Computed values

1. Sm<sub>4</sub>N<sub>2</sub>Se<sub>3</sub> (space group C2/m): the free ion's multiplets effective magnetic moment of the free f ion at room temperature 1.6 Bohr magnetons
2. C14 Laves phase Tc<sub>2</sub>Sc (space group P6<sub>3</sub>/mmc): PBE formation enthalpy -0.29 eV atom⁻¹
3. LaNi4Al (space group P6/mmm): a learned potential, on a structure that the potential relaxed and DFT didn't MLIP-relaxed volume (no DFT relaxation) 14.88 Å3/atom, MLFF formation energy E<sub>form</sub> of the MLFF-optimised structure without DFT re-optimisation -0.365 eV atom⁻¹, ML-potential decomposition energy (negative if stable, structure relaxed by the potential and not by DFT) 89 meV atom⁻¹; vs lab value: formation enthalpy = -58.6 kcal/mol, or -0.424 eV/atom (aluminum solution calorimetry)
4. BaLa3SnSb (space group P4/nmm), (001) surface: PBE workfunction 1.73 eV
5. Mg<sub>13</sub>Lu<sub>4</sub>Nd<sub>3</sub> (space group R3m): r²SCAN ρ 4.70 g/cc, energy relative to competing phases 8 meV atom⁻¹, Fermi-level density of states 0.60 per eV per atom
6. InKCl<sub>2</sub> (space group Cmcm): TASK computed TASK lowest direct band gap minus fundamental band gap 0.40 eV
7. ScW2B4 (space group Immm): r²SCAN magnetic moment 0.00 μ_B/atom
8. Pd<sub>2</sub>AcSi<sub>2</sub> (space group I4/mmm): r²SCAN average volume per atom 19.3 Å3/atom
9. wolframite-type scandium tantalate (space group P2/c): r²SCANh average volume per atom 11.6 Å3/atom
10. Al<sub>13</sub>Ti<sub>5</sub>Hf<sub>2</sub> (space group Pmmm), point defect H<sub>i</sub>: r²SCAN H binding energy (one added atom) 0.03 eV, ΔV<sub>rel</sub>(H_i) 1.0 Å^3, total magnetic moment of the cell with one extra H atom relative to the pristine cell 0.00 Bohr magnetons
11. Cu(0.16% Zr) with Σ5(310) grain boundaries and 80 nm grain size: PBE segregation energy in McLean's isotherm intragranular solute concentration 0.017 at%
12. beryllium-doped GaAs with a dopant concentration of 10^20.7 cm⁻³, annealed at 400 °C after growth at 500 °C, an anion share of 0.5 and a hydrogen partial pressure of 10^−1 bar: VASP (PBEsol with hybrid band edges) log10 of the hole concentration in cm⁻³ 19.66, log10 of the compensating charge density in e/cm³ 20.18, solute supersaturation Δμ 0.232 eV
13. ZrAl3-type Pd3Tl (space group I4/mmm): r²SCAN ρ 13.16 g/cc, energy relative to competing phases -30 meV atom⁻¹, E<sub>coh</sub> per atom 3.84 eV atom⁻¹, Fermi-level density of states 0.20 per eV per atom
14. LuSBr (space group Pmmn): r²SCAN+D4 ρ 5.63 g/cc, energy relative to competing phases -15 meV atom⁻¹; vs lab value: density = 5.67 g/cm³ (FeOCl type, X-ray density)
15. SnGeO<sub>3</sub> (space group R-3): vdW-DF3-opt2 magnetic moment 0.00 μ_B/atom
16. CuNiZrAs<sub>2</sub> (space group P3m1): PBE formation enthalpy -0.54 eV atom⁻¹